Calculated properties

- the gas-phase dissociative ionization e⁻ + Me2S2 → CH3SSCH2 + H⁺ + 2 e⁻, parent molecule: dimethyl disulfide: CCSD(T)//ωB97X-D3(BJ) (remark: not checked against measurements) thermochemical threshold energy at 0 K 17.65 eV
- hydrolysis of the Si-Si bond in Si(SiH<sub>3</sub>)<sub>3</sub>-SiH<sub>3</sub> (a cluster model of silicon) in aqueous solution, +3 explicit H2O, pure H2O, direct, no adduct: r2SCAN-D4/SMD//B3LYP-D4 (remark: this method missed its lab check) Gibbs energy of the reactant complex relative to the separated reactants (25 °C) 21.6 kJ/mol, Gibbs energy of the first transition state relative to the separated reactants (Si-O forms, Si-Si breaks and H transfer, 25 °C) 150.6 kJ/mol, Gibbs energy of the intermediate relative to the separated reactants (with the bond broken and a new group on the center, 25 °C) 133.8 kJ/mol, Gibbs energy of the product complex relative to the separated reactants (25 °C) -10.8 kJ/mol
- AlCl3 on the bare InP(110) surface, molecularly adsorbed at 0.68 per nm²: RPA@PBEsol//r2SCAN+rVV10 (remark: not checked against measurements; counts from the monomer, though the vapour can be largely dimers) adsorption energy (negative if bound) -2.11 eV
- entrance-channel complex of the gas-phase MoO<sub>2</sub>Br<sub>2</sub> + AlH(CH<sub>3</sub>)<sub>2</sub> → MoH(O)<sub>2</sub>Br + Al(CH<sub>3</sub>)<sub>2</sub>Br exchange reaction, total electron spin 0: ωB97X-D3(BJ) Mo-Br distance (bond that the reaction breaks) 2.39 Å, Mo-Br Mayer bond order (bond that the reaction breaks) 1.12, Al-H distance (bond that the reaction breaks) 1.69 Å, Al-H Mayer bond order (bond that the reaction breaks) 0.52, Mo-H distance (bond that the reaction forms) 2.06 Å, Mo-H Mayer bond order (bond that the reaction forms) 0.40